At the GW (G₀W₀@r2SCAN) level, substitutional mercury on the gallium site (site 2 of 2) in Ga$_{4}$CdO$_{7}$ [#15] (substitution level 1/8) shows a calculated ε(lowest unoccupied) − ε(highest occupied) of 1.655 eV. According to HLE17, HoH$_{3}$O$_{3}$ [#176] has a calculated ε(lowest unoccupied) − ε(highest occupied) of 0.000 eV. At the PBEsol level, ordered Si$_{0.5}$Ge$_{0.25}$Sn$_{0.25}$ [#42] shows a calculated ε(lowest unoccupied) − ε(highest occupied) of 0.000 eV. At the r2SCAN level, a neutral Li interstitial in GaAl6BN8 [F-43m] (32-atom cell) shows a calculated ε(lowest unoccupied) − ε(highest occupied) of 0.000 eV. At the r2SCAN level, a neutral Zr vacancy (site 1 of 2) in Zr2TiGeO8 [P1] (36-atom cell) shows a calculated ε(lowest unoccupied) − ε(highest occupied) of 0.973 eV. At the PBEsol level, substitutional sulfur on the tellurium site (next to 1 Hg and 3 Mg) in ordered Mg$_{0.25}$Hg$_{0.75}$Se$_{0.25}$Te$_{0.75}$ [#160] (substitution level 1/12) shows a calculated ε(lowest unoccupied) − ε(highest occupied) of 0.000 eV. According to HSE06, Sn substituting for Sb in La2Cd2PSbO2 [P4mm] (1 in 4) has a calculated ε(lowest unoccupied) − ε(highest occupied) of 0.000 eV and a largest single-site spin moment (m$_{max}$) of 0.239 Bohr magnetons. At the HSE06 level, a neutral Sr vacancy (5-fold site) in SrSnO3 [C2221] (40-atom cell) shows a calculated ε(lowest unoccupied) − ε(highest occupied) of 2.297 eV, a M$_{tot}$ per cell of 2 Bohr magnetons and a largest single-site spin moment (m$_{max}$) of 0.558 Bohr magnetons. At the mBEEF level, RuNb$_{2}$Si$_{2}$ [#12] shows a calculated ε(lowest unoccupied) − ε(highest occupied) of 0.000 eV. According to HSE06+D3(BJ), Te substituting for I in Zr2IBr5 [Amm2] (1 in 4) has a calculated ε(lowest unoccupied) − ε(highest occupied) of 0.000 eV. According to MS-B86bl, substitutional phosphorus on the oxygen site (site 1 of 4) in Ga$_{4}$CaO$_{7}$ [#15] (substitution level 1/14) has a calculated ε(lowest unoccupied) − ε(highest occupied) of 0.000 eV. According to r2SCAN+rVV10, substitutional lead on the antimony site (site 4 of 5) in BeSb$_{2}$ [#15] (Pb doping level: 6.25%) has a calculated ε(lowest unoccupied) − ε(highest occupied) of 0.000 eV.